Calculated properties

Formula & Symmetry & Case & Method & Distance between P and its nearest neighbor Sc in the -1 charge state [Å] & Displacement of P from the lattice site in charge state -1 [Å] \\
\hline
cubic Sc2O3 & Ia-3 & P on O's site & HSE06 & 2.31 & 0.45 \\